Computed values

Formula; Functional; Remark; Hf–N distance in the transition state, breaking bond [angstrom]; Absolute value of the transition-state imaginary frequency, frozen slab [cm-1]; net Bader charge on the adsorbate in the activated complex [e]; ZPE(TS) − ZPE(reactant state) [eV]
the reaction Hf(N(CH3)2)(NH)* → Hf(NH)* + N(CH3)2* on Hf/N-terminated HfN(100); rev-vdW-DF2; the program warned about an electronic state; 3.31; 64; -0.82; -0.05